- LaYS3 (Pnma), at 300 K: r2SCAN lattice thermal conductivity 2.6 W/(m K), isotopically pure lattice thermal conductivity 2.6 W/(m K), lattice thermal conductivity in 100 nm grains 1.9 W/(m K), lattice thermal diffusivity 1.6 mm²/s, isochoric heat capacity 1.64 MJ/(m³ K), heat capacity weighted anharmonic linewidth percent of frequency 2.2
- rhodonite (MnSiO3), evaluated at temperature T = 300 K: r²SCAN+U lattice thermal conductivity 2.1 W/(m K), isotopically pure lattice thermal conductivity 2.1 W/(m K), lattice thermal conductivity in 100 nm grains 1.8 W/(m K), lattice thermal diffusivity 0.85 mm²/s, isochoric heat capacity 2.44 MJ/(m³ K), heat capacity weighted anharmonic linewidth percent of frequency 3.0
- Sr2MgBi2 (Cmc21), at 600 K: r²SCAN+rVV10 lattice thermal conductivity (a) 1.0 W/(m K), lattice thermal conductivity (b) 0.62 W/(m K), lattice thermal conductivity (c) 0.68 W/(m K)
- orthorhombic LiCaN (Pnma, #62), evaluated at temperature T = 300 K: r2SCAN lattice thermal conductivity 9.0 W/(m K), isotopically pure lattice thermal conductivity 9.2 W/(m K), lattice thermal conductivity in 100 nm grains 6.6 W/(m K), lattice thermal diffusivity 3.9 mm²/s, isochoric heat capacity 2.32 MJ/(m³ K), heat capacity weighted anharmonic linewidth percent of frequency 2.0
- X1 phase Y2SiO5, evaluated at temperature T = 600 K: r2SCAN lattice thermal conductivity 1.8 W/(m K), isotopically pure lattice thermal conductivity 1.8 W/(m K), lattice thermal conductivity in 100 nm grains 1.7 W/(m K), lattice thermal diffusivity 0.60 mm²/s, isochoric heat capacity 2.99 MJ/(m³ K), heat capacity weighted anharmonic linewidth percent of frequency 5.3
- monoclinic La2Ti4O11 (C2/c, #15), evaluated at temperature T = 300 K: r2SCAN lattice thermal conductivity 2.7 W/(m K), isotopically pure lattice thermal conductivity 2.7 W/(m K), lattice thermal conductivity in 100 nm grains 2.1 W/(m K), lattice thermal diffusivity 1.1 mm²/s, isochoric heat capacity 2.49 MJ/(m³ K), heat capacity weighted anharmonic linewidth percent of frequency 3.4
- trigonal LiRhS2 (P-3m1, #164), evaluated at temperature T = 600 K: r2SCAN lattice thermal conductivity (a) 6.3 W/(m K), lattice thermal conductivity (b) 6.3 W/(m K), lattice thermal conductivity (c) 0.90 W/(m K)
- monoclinic CuBSe2 (C2/m, #12), evaluated at temperature T = 600 K: r2SCAN (remark: metallic, and in good metals electrons carry most of the heat; the lattice part leaves out scattering by electrons, so may be too high) lattice thermal conductivity (a) 1.1 W/(m K), lattice thermal conductivity (b) 0.71 W/(m K), lattice thermal conductivity (c) 1.3 W/(m K)
- Sr2NBr (R-3m), at 300 K: r2SCAN lattice thermal conductivity 3.6 W/(m K), isotopically pure lattice thermal conductivity 3.7 W/(m K), lattice thermal conductivity in 100 nm grains 2.9 W/(m K), lattice thermal diffusivity 2.3 mm²/s, isochoric heat capacity 1.58 MJ/(m³ K), heat capacity weighted anharmonic linewidth percent of frequency 3.2
- monoclinic LaAs2P3 (P21/m, #11), evaluated at temperature T = 600 K: r2SCAN lattice thermal conductivity (a) 0.74 W/(m K), lattice thermal conductivity (b) 1.5 W/(m K), lattice thermal conductivity (c) 1.4 W/(m K)
- orthorhombic Er2SiO4Se (Pbcm, #57), evaluated at temperature T = 300 K: r2SCAN lattice thermal conductivity 2.8 W/(m K), isotopically pure lattice thermal conductivity 2.8 W/(m K), lattice thermal conductivity in 100 nm grains 2.2 W/(m K), lattice thermal diffusivity 1.2 mm²/s, isochoric heat capacity 2.29 MJ/(m³ K), heat capacity weighted anharmonic linewidth percent of frequency 1.8
- KSnPS4 (P21/c), at 300 K: r2SCAN lattice thermal conductivity (a) 0.42 W/(m K), lattice thermal conductivity (b) 0.48 W/(m K), lattice thermal conductivity (c) 0.33 W/(m K)
- monoclinic ZnSiP (C2/m, #12), evaluated at temperature T = 600 K: r2SCAN lattice thermal conductivity 5.9 W/(m K), isotopically pure lattice thermal conductivity 6.0 W/(m K), lattice thermal conductivity in 100 nm grains 4.8 W/(m K), lattice thermal diffusivity 2.8 mm²/s, isochoric heat capacity 2.09 MJ/(m³ K), heat capacity weighted anharmonic linewidth percent of frequency 2.8
- monoclinic Ca3Zr2SnN6 (C2/m, #12), evaluated at temperature T = 300 K: r2SCAN lattice thermal conductivity (a) 9.0 W/(m K), lattice thermal conductivity (b) 8.3 W/(m K), lattice thermal conductivity (c) 7.4 W/(m K)
- rhombohedral LuBiO3 (R3c, #161), evaluated at temperature T = 300 K: r2SCAN lattice thermal conductivity (a) 3.5 W/(m K), lattice thermal conductivity (b) 3.5 W/(m K), lattice thermal conductivity (c) 3.5 W/(m K)
- PbCuAsO4 (P-1), at 600 K: r2SCAN lattice thermal conductivity 0.98 W/(m K), isotopically pure lattice thermal conductivity 0.98 W/(m K), lattice thermal conductivity in 100 nm grains 0.86 W/(m K), lattice thermal diffusivity 0.39 mm²/s, isochoric heat capacity 2.49 MJ/(m³ K), heat capacity weighted anharmonic linewidth percent of frequency 6.4